First-principles data

DFT (r2SCAN) run on Rh4Zn3As (P4/mmm) finished: plasma frequency ωp = 4.12 eV, Fermi velocity vF (rms) = 5.58 ×10⁵ m/s, resistivity–mean free path product (ρλ) = 21.4 ×10⁻¹⁶ Ω m², smallest principal plasma frequency = 3.90 eV, maximum plasma frequency = 4.22 eV, resistivity × MFP along the best axis = 21.1 ×10⁻¹⁶ Ω m²
DFT (r2SCAN) run on ErCrB4 (Pbam) finished: plasma frequency ωp = 0.72 eV, Fermi velocity vF (rms) = 2.35 ×10⁵ m/s, resistivity–mean free path product (ρλ) = 232 ×10⁻¹⁶ Ω m², smallest principal plasma frequency = 0.61 eV, maximum plasma frequency = 0.78 eV, resistivity × MFP along the best axis = 191 ×10⁻¹⁶ Ω m²
DFT (r2SCAN) run on Sc2AsSe (Pmmn) finished: plasma frequency ωp = 4.09 eV, Fermi velocity vF (rms) = 5.97 ×10⁵ m/s, resistivity–mean free path product (ρλ) = 18.2 ×10⁻¹⁶ Ω m², smallest principal plasma frequency = 3.25 eV, maximum plasma frequency = 4.79 eV, resistivity × MFP along the best axis = 14.0 ×10⁻¹⁶ Ω m²
DFT (r2SCAN) run on Mg3Sn (P63/mmc) finished: plasma frequency ωp = 6.11 eV, Fermi velocity vF (rms) = 8.34 ×10⁵ m/s, resistivity–mean free path product (ρλ) = 11.6 ×10⁻¹⁶ Ω m², smallest principal plasma frequency = 5.80 eV, maximum plasma frequency = 6.67 eV, resistivity × MFP along the best axis = 10.0 ×10⁻¹⁶ Ω m²
DFT (r2SCAN) run on LaCoNi (P-6m2) finished: plasma frequency ωp = 1.45 eV, Fermi velocity vF (rms) = 3.62 ×10⁵ m/s, resistivity–mean free path product (ρλ) = 89.3 ×10⁻¹⁶ Ω m², smallest principal plasma frequency = 1.17 eV, maximum plasma frequency = 1.58 eV, resistivity × MFP along the best axis = 78.1 ×10⁻¹⁶ Ω m²
DFT (r2SCAN) run on Hf8C3P2N3 (P-3m1) finished: plasma frequency ωp = 3.06 eV, Fermi velocity vF (rms) = 5.17 ×10⁵ m/s, resistivity–mean free path product (ρλ) = 28.4 ×10⁻¹⁶ Ω m², smallest principal plasma frequency = 1.13 eV, maximum plasma frequency = 3.66 eV, resistivity × MFP along the best axis = 20.1 ×10⁻¹⁶ Ω m²
DFT (r2SCAN) run on Y3MgSc3Se8 (R-3m) finished: plasma frequency ωp = 3.91 eV, Fermi velocity vF (rms) = 6.72 ×10⁵ m/s, resistivity–mean free path product (ρλ) = 22.6 ×10⁻¹⁶ Ω m², smallest principal plasma frequency = 3.71 eV, maximum plasma frequency = 4.00 eV, resistivity × MFP along the best axis = 21.8 ×10⁻¹⁶ Ω m²
DFT (r2SCAN) run on HoTiGe (P4/nmm) finished: plasma frequency ωp = 2.83 eV, Fermi velocity vF (rms) = 4.12 ×10⁵ m/s, resistivity–mean free path product (ρλ) = 26.2 ×10⁻¹⁶ Ω m², smallest principal plasma frequency = 1.67 eV, maximum plasma frequency = 3.26 eV, resistivity × MFP along the best axis = 20.0 ×10⁻¹⁶ Ω m²